Compound	System	Method	Remark	Result
α-cristobalite SiO2(101) surface with 4.9 single silanol groups per nm²	C atom (in C3H8O3V; bonded to 3 H and C; one of 2 alike) of the adsorbed product of the step O-VO(OiPr)2* + H2O → O-VO(OH)(OiPr)* + iPrOH (earlier: VO(OiPr)3 binds at O-H and loses OiPr as iPrOH), adsorbed at a surface density of 0.61 × 10¹⁴ per cm²	r2SCAN on r2SCAN+rVV10 geometries	the product may have lower forms	Bader charge of C (ground state) -0.02 e; Bader charge of C (with the core hole, counting its charge) -1.12 e; adsorbate's gain of Bader electrons with the core hole (which overstates the charge transfer) 0.08; range of the initial-state C 1s shifts over the like atoms (highest less lowest) 0.11 eV
clean Cu(111)	C atom (bonded to 3 H and C; one of 2 alike) of intact adsorbed HNEt2, adsorbed at a surface density of 1.14 × 10¹⁴ per cm²	r2SCAN on r2SCAN+rVV10 geometries	the hole is probably overscreened in this small cell	Bader charge of C (with the core hole, counting its charge) -1.12 e; adsorbate's gain of Bader electrons with the core hole (which overstates the charge transfer) 0.35
pristine (-111) facet of m-ZrO2	C atom (in C12H29N3Ta; bonded to 3 H and C; C-C 1.53 Å) of reacted Ta(NtBu)(NEt2)3 (split into C12H29N3Ta (on O and Zr) and C4H10N (on Zr)), adsorbed at a surface density of 0.56 × 10¹⁴ per cm²	r2SCAN on r2SCAN+rVV10 geometries	other products may be lower	Bader charge of C (ground state) -0.01 e; Bader charge of C (with the core hole, counting its charge) -1.08 e; adsorbate's gain of Bader electrons with the core hole (which overstates the charge transfer) 0.15
hydroxylated monoclinic HfO2(001), with 7.6 bridging OH per nm²	C atom (in CH3AlCl; bonded to 3 H and Al) of the adsorbed product of the step O-H* + AlMe2Cl → O-AlMeCl* + CH4, coverage 0.95 per nm²	r2SCAN on r2SCAN+rVV10 geometries	the product may have lower forms	Bader charge of C (ground state) -0.67 e; Bader charge of C (with the core hole, counting its charge) -1.36 e; adsorbate's gain of Bader electrons with the core hole (which overstates the charge transfer) 0.13
AlN(0001) with 75% F coverage relative to the top-layer Al sites	C atom (bonded to 3 H and In; C-In 2.11 Å) of intact adsorbed InMe3, adsorbed at a surface density of 1.00 × 10¹⁴ per cm²	r2SCAN on r2SCAN+rVV10 geometries	the slab has an unscreened polarization field; partly dissociated, with a bond stretched by over 18%; at best metastable, as a reacted form is lower; a bond of the surface opens	Bader charge of C (ground state) -0.38 e; Bader charge of C (with the core hole, counting its charge) -1.21 e; adsorbate's gain of Bader electrons with the core hole (which overstates the charge transfer) 0.13
clean Co(0001)	C atom (bonded to 2 H and 2 C; one of 2 alike) of intact adsorbed BuSH, adsorbed at a surface density of 1.19 × 10¹⁴ per cm²	r2SCAN on r2SCAN+rVV10 geometries	at best metastable, as a reacted form is lower	Bader charge of C (ground state) 0.04 e; range of the initial-state C 1s shifts over the like atoms (highest less lowest) 0.29 eV
a-Al2O3 functionalized with OH at 7.2 groups/nm²	C atom (bonded to 2 H, N and C) of intact adsorbed (3-aminopropyl)triethoxysilane, adsorbed at a surface density of 0.45 × 10¹⁴ per cm²	r2SCAN on r2SCAN+rVV10 geometries	one small patch, and a learned potential made the glass; the surface is metastable, as it has a lower form	Bader charge of C (ground state) 0.28 e; Bader charge of C (with the core hole, counting its charge) -0.77 e; adsorbate's gain of Bader electrons with the core hole (which overstates the charge transfer) 0.10